gas-phase reaction Y(vinyl)3 → Y(vinyl)2 + vinyl by a collision-limit estimate on ωB97M-V//PBE0-D3(BJ) (remark: not checked against measurements) → upper limit of log10 k∞ (k∞ in s⁻¹) at 200 °C -19.7, upper limit of log10 k∞ (k∞ in s⁻¹) at 300 °C -12.9, upper limit of log10 k∞ (k∞ in s⁻¹) at 400 °C -8.1
an adatom of Cr on free-standing monolayer 2H-MoTe2 by HSE06 hybrid DFT (remark: the same atoms are lower as another defect; such sites, shapes and spins missed their lab check) → Bader (QTAIM) charge of the Cr atom, q = 0 0.54 e, nearest-neighbor distance of the Cr atom (to Te) in the -1 charge state 2.71 Å, z(Cr) − z(outer atomic plane), charge state q = -1 1.66 Å, Bader (QTAIM) charge of the Cr atom, q = -1 0.63 e
reaction Si(CH3)2(N(C(CH3)(NCH(CH3)2))(CH(CH3)2))* → Si(CH3)(N(C(CH3)(NCH(CH3)2))(CH(CH3)2))* + CH3* on Cu(111) by RPBE//rev-vdW-DF2 (remark: not checked against measurements) → reaction energy with each species adsorbed separately 0.82 eV
dissociation of adsorbed IrF6 into adsorbed IrF5 and F on Al-precovered Ir(111) (11.6 Al atoms per nm²), 1.03 nm² cell by rev-vdW-DF2 (remark: this method missed its lab check on clean surfaces' barriers; the surface itself rearranges; the search may have missed a lower arrangement of the layer; no saddle was found on the path; further bonds break past the saddle) → apparent activation energy along the proposed path, relative to the reactant in the gas phase -6.87 eV
diamond cubic Si (Fd-3m), interstitial N by HSE06 hybrid DFT (remark: a lower state may be missing; this method missed its lab check) → highest thermodynamically stable charge state 1 e, lowest stable net charge -1 e
bare β-Si3N4(0001), Br atom (bonded to H, and to Si of the surface) of intact adsorbed HBr, coverage 0.67 per nm² by PBEsol ΔSCF on r2SCAN+rVV10 geometries (remark: not checked against measurements; the surface is metastable, as it has a lower form; at best metastable, as a reacted form is lower) → Br 3d5/2 binding energy shift relative to Br bonded to H in gas-phase HBr -0.01 eV
the gas-phase dissociative ionization e⁻ + AlMe2(NEt2) → AlMe2 + NEt2⁺ (rearranged) + 2 e⁻ by ωB97M-V//ωB97X-D3(BJ) (remark: not checked against measurements) → thermochemical threshold at 0 K 9.19 eV
rutile GeO2, Al–vacancy defect pair (Al(Ge)–V(O)), charge +1 by r2SCAN meta-GGA (remark: such values missed their lab check) → initial-state O 1s BE shift vs. pristine bulk (one atom, 1.8 Å from defect center) 0.38 eV, average change in oxygen 1s binding energy from its perfect-crystal value for 2 atoms 2.0 Å from the defect center (initial-state approximation) -0.07 eV, initial-state O 1s BE shift vs. pristine bulk (one atom, 2.2 Å from defect center) -0.27 eV, initial-state Ge 2p BE shift vs. pristine bulk (one atom, 2.5 Å from defect center) 0.73 eV, initial-state O 1s BE shift vs. pristine bulk (one atom, 2.8 Å from defect center) -0.27 eV, mean O 1s BE shift vs. defect-free bulk in the initial-state approximation (2 atoms 2.9 Å from the defect centre, lower-valued of 2 groups at this distance) 0.53 eV
amorphous InGaZnO4 (cooled at 3 K/ps), O atom (bonded to 2 In, 1 Ga and 1 Zn; 3.46 Å from the defect) at an O vacancy (charge 0; the missing O was bonded to 1 Ga and 3 Zn; nearest metals Ga at 1.6 Å, Zn at 1.8 Å, Zn at 1.8 Å, Zn at 3.1 Å and Ga at 3.4 Å) by HSE06 on r2SCAN geometries (remark: such values missed their lab check; a learned potential made the glass) → ¹⁷O C_Q -2.12 MHz
ClF3 adsorbed on amorphous SiO2 with 4.1 OH per nm², coverage 0.69 per nm², intact by ωB97M-V//r2SCAN+rVV10 (remark: the same calculation in r2SCAN+rVV10 missed its lab check; one small patch, and a learned potential made the glass; the surface is metastable, as it has a lower form) → Ead (negative values indicate attraction to the surface) -0.61 eV
short-circuited TaN(111)/Al0.75Y0.25N(0001)/TaN(111) capacitor with a wurtzite film and N-terminated electrodes, 8 cation planes thick, ordered alloy with zigzag chains of the rarer cation, rock-salt TaN strained to fit the film, abrupt single-domain model by TASK on r2SCAN+rVV10 geometries (remark: the same calculation in HSE06 missed its lab check; the electrode is strained by up to 7.8%; an electrode reconstructed) → electron barrier height for polarization directed away from the interface 1.64 eV, electron Schottky barrier height with polarization pointing toward the interface 2.02 eV, Schottky barrier for holes ΦBp (P away from the contact) 2.63 eV, hole barrier height for polarization directed toward the interface 2.24 eV
reaction Co(SiH3)(CO)(g) + e⁻ → Co(CO)(g) + SiH3⁻(g) by PBE0-D3(BJ)//ωB97X-D3(BJ) (remark: not checked against measurements) → thermochemical threshold at 0 K 1.42 eV
the aqueous oxidation of the Si-H bond of Si(OH)-H on an edge of a ten-atom cage cut from silicon and capped with H, as on a (100) face (a cluster model of silicon) by H2O2, 3 further explicit waters, etchant at 1 mol/L, multistep oxidation by LC-ωPBE-D3(BJ)/SMD//B3LYP-D4 (remark: this method missed its lab check) → Gibbs free energy of the reactant complex relative to the separated reactants at 25 °C 23.3 kJ mol⁻¹, ΔGIM relative to the sum of the isolated reactants (adduct intermediate, T = 25 °C) 78.6 kJ mol⁻¹, Gibbs energy at 25 °C of the second activated complex (formation of H–O, scission of Si–H and O–O, transfer of hydrogen) taking the separated reactants as zero 139.0 kJ mol⁻¹, Gibbs free energy of the product complex relative to the separated reactants at 25 °C -421.5 kJ mol⁻¹
hydroxylated (-111)-oriented monoclinic HfO2 surface with 2.3 × 10¹⁴ terminal and 2.3 × 10¹⁴ bridging OH per cm², band of the antisymmetric C-H stretch of CH2 bonded to C and Zn (one mode per cell) at the reacting site after the step O-H* + ZnEt2 → O-ZnEt* + C2H6, 1.3 nm² cell by rev-vdW-DF2 (remark: not checked against measurements; the product may have lower forms) → surface-normal component of the infrared intensity per cell 0.1 km/mol
amorphous In-Ga-Zn-O (In:Ga:Zn = 1:3:2), O atom (bonded to 1 In and 2 Ga; 3.44 Å from the defect) at interstitial H (charge +1; as a hydroxyl; nearest metals Ga at 2.5 Å, Zn at 2.7 Å, In at 2.8 Å, Ga at 3.4 Å and Ga at 3.4 Å) by r2SCAN meta-GGA (remark: not checked against measurements; a learned potential made the glass; without the cell's charged background, about 0.2 eV higher per unit of positive charge; with the core hole its sign may differ) → O 1s BE shift (initial state only) vs. mean O BE of the defect-free film 0.10 eV, O 1s BE shift (initial state only, same atom, defective minus pristine) 0.04 eV
cyclo[C(CC)CCHCHCHCH]* → cyclo[C(CC)CCCHCHCH]* + H* on Ru(10-15) by RPBE//rev-vdW-DF2 → transition-state energy relative to the adsorbed reactant 0.69 eV